Simulation summary

S diffusion along the coincidence interface of Ru(0001) with Si-terminated 3C-SiC(111), 4:3 coincidence cell, rotation angle 30°, SiC strained by 1.4% and 1.4% by RPBE (remark: the same calculation in r2SCAN missed its lab check; an idealized interface) => excess energy of S on a substitutional site over the most favorable S configuration there 0.00 eV, energy difference between the substitutional S–vacancy pair on Ru sites and the most stable state of S there 1.02 eV, E(S interstitial or interstitialcy) − E(most stable S state there) 1.14 eV
S hopping along the Rh/TiN coincidence interface (Rh(111) ∥ TiN(111), Ti-terminated), 16:13 coincidence cell, rotation angle 13.9°, TiN strained by -0.4% and -0.4% by DFT-PBEsol (remark: the same calculation in r2SCAN missed its lab check; an idealized interface) => excess energy of S on a substitutional site over the most favorable S configuration there 0.00 eV, energy difference between the substitutional S–vacancy pair on Rh sites and the most stable state of S there 0.78 eV, E(S interstitial or interstitialcy) − E(most stable S state there) 1.13 eV